{"formula": "amorphous TiO2", "case": "reaction Ti-O + CH3OH → Ti-OCH3 + H-O of one molecule with one Ti-O bond, at one 1.97 Å bond picked as typical, with the attacked Ti bonded to 6 O, and the leaving O to 3 Ti at angles of 102° and 145° to the bond", "xc": "PBE0-D3(BJ) on r2SCAN+rVV10 geometries", "remark": "a learned potential made the glass; the attacked bond doesn't fully break", "computed transition-state band gap at Γ [eV]": 4.66, "computed Γ–Γ gap of the periodic cell in the product configuration [eV]": 4.63}
{"formula": "near-interfacial V_N (O added) in Si2N2O/Si(001)", "case": "depth in Si = 0.2 Å, relative to interface 1", "xc": "TASK", "remark": "one site in one model; shallow levels aren't counted", "stable charge state at the Si VBM [e]": 1, "stable charge state at the Si CBM [e]": 0.00}
{"formula": "hexagonal gallium nitride", "case": "Li_Ga–P_N, charge +1, spin 1/2, about C1 symmetry, nucleus: Ga with 4 N at 1.92 to 2.00 Å, 3.03 Å from the atom with the most spin", "xc": "r2SCAN on HSE06 geometries", "remark": "this charge is never the stable one", "⁶⁹Ga quadrupolar coupling constant CQ [MHz]": 20.7, "spin-up minus spin-down electron count in the atom's Voronoi cell [electrons]": 0.002}
{"formula": "Mo/Si-terminated tetragonal MoSi2(110) with one Mo atom at 4.6 Å depth replaced by Nb", "xc": "rev-vdW-DF2", "remark": "this method missed its lab check on pure metals", "substitutional energy of Nb at the Mo site (μ_Nb and μ_Mo from the pure solids) [eV]": 0.18}
{"formula": "excess oxygen atom in a-Ta36Si14N50", "case": "in one cell, at the most stable site, with nearby atoms Si 1.66, Ta 2.09, Ta 2.40 Å away, without zero-point energy", "xc": "PBEsol on rescaled r2SCAN geometries", "remark": "not checked against measurements; a most stable site has a host atom moved to another place, and a lower one may have been missed; a learned potential made the glass", "energy change per atom on dissolving from triplet O2 gas into the most stable site [eV]": -3.90}
{"formula": "ordered In0.5Al0.5P", "sg": "P-4m2, no. 115", "case": "Au_In center", "xc": "HSE06 hybrid DFT", "r_min(Au–P), charge state q = +1 [Å]": 2.43, "magnitude of the Au displacement from its lattice site for defect charge +1 [Å]": 0.02, "r_min(Au–P), charge state q = 0 [Å]": 2.46, "magnitude of the Au displacement from its lattice site for defect charge 0 [Å]": 0.01, "r_min(Au–P), charge state q = -1 [Å]": 2.44, "magnitude of the Au displacement from its lattice site for defect charge -1 [Å]": 0.02}
{"formula": "gaseous HfCpCl2", "case": "name: dichloro(cyclopentadienyl)hafnium", "xc": "G0W0@ωB97X-D3(BJ)//ωB97X-D3(BJ)", "remark": "not checked against measurements", "binding energy of occupied level 13 counted down from the HOMO, degenerate levels counted once [eV]": 24.0, "binding energy of occupied level 14 counted down from the HOMO, degenerate levels counted once [eV]": 27.8}
{"formula": "bare Al(111)", "case": "band of the C-O stretch of CO bonded to Al (mixed with the C-O stretch of CO bonded to Mo; one mode per cell) at the reacting site after the step Mo(CO)6 → Mo(CO)5* + CO*, 1.1 nm² cell", "xc": "DFT (PBEsol)", "remark": "the product may have lower forms", "average length of the bonds undergoing the stretching vibration [Å]": 1.156}
{"formula": "initially unpassivated silver (111) surface with hydrogen adsorbed to an areal density of 4.6 atoms/nm²", "case": "cell area 0.86 nm²", "xc": "r2SCAN+rVV10", "remark": "from a provisional projection", "mean ICOHP per H–Ag bond for H adsorbed in an fcc hollow and coordinated to 3 Ag [eV]": -1.22, "average H-Ag bond order (ICOBI) for added H at an fcc hollow site bonded to 3 Ag": 0.18}
{"formula": "platinum at the coincidence-lattice interface of molybdenum (110) with the (0001) face of β-phase Si3N4", "case": "one solute per 1.05 nm² of interface, lattice-matched at 15:2 surface cells with a 19.5° twist, mismatch strain of 3.6% and 1.5% taken up by Si3N4", "xc": "RPBE", "remark": "not checked against measurements; an idealized interface, with no sites tried inside the Si3N4", "segregation energy at the most stable site, relative to a substitutional site in bulk Mo (negative = favorable segregation) [eV]": -1.77}
{"formula": "OH-terminated α-cristobalite SiO2(101) bearing 4.9 single Si–OH groups per square nanometer", "case": "O atom (in C9H17N2O3Zr; bonded to 2 O) of the adsorbed product of the step O-Zr(C5H5)(NMe2)2* + O3 → O-Zr(C5H5)(NMe2)(NMeCH2-OOOH)* (earlier: ZrCp(NMe2)3 binds at O-H and loses NMe2 as HNMe2), adsorption density 0.61 nm⁻²", "xc": "r2SCAN on r2SCAN+rVV10 geometries", "remark": "the product may have lower forms; less sure, as electrons probably drifted into a level that the hole pulls down", "change in adsorbate Bader electron population from the ground state to the core-hole state (overestimates electron transfer)": 0.09}
{"formula": "bare InP (110) surface", "case": "reaction H2O(g) → OH* + H* (dissociative adsorption; OH goes to the In atom and H to the P atom) at two top atoms that face each other across a trough (bare In and bare P), simulation cell of area 1.47 nm²", "xc": "HSE06-D3(BJ)//r2SCAN+rVV10", "remark": "not checked against measurements", "pre-reaction adsorption energy (negative = energetically favorable) [eV]": -0.93, "ΔE from reactants at infinite separation to product [eV]": -0.14}